DFT results

BiMg₂InO₆ (R3)
functional: r²SCAN shifted to the HSE06 gap
computed absorption threshold measured from the band-gap energy: 0.14 eV
direct absorption onset at α = 10 μm⁻¹: 3.35 eV
optical absorption coefficient for vertical transitions at a wavelength of 589 nm: 0.00 per μm
limiting efficiency of a 0.5-micrometre-thick solar cell based on the direct absorption spectrum: 7.7 %

TiCu₄ZnIn₂ (P4/mmm)
functional: r²SCAN
elastic modulus c11: 192 GPa
elastic modulus c12: 56.3 GPa
elastic modulus c13: 109 GPa
elastic modulus c33: 138 GPa
elastic modulus c44: 63.7 GPa
elastic modulus c66: 31.2 GPa

TiTeS (P2₁/m)
functional: r²SCAN+rVV10
S 3p electron count per atom (filled states): 4.6
S 3p-band center vs. EF (occupied states): -3.77 eV

CaP₆N₁₂H₄ (Cmce)
functional: r²SCAN
elastic modulus c11: 220 GPa
elastic modulus c12: 70.8 GPa
elastic modulus c13: 46.1 GPa
elastic modulus c22: 249 GPa
elastic modulus c23: 42.1 GPa
elastic modulus c33: 170 GPa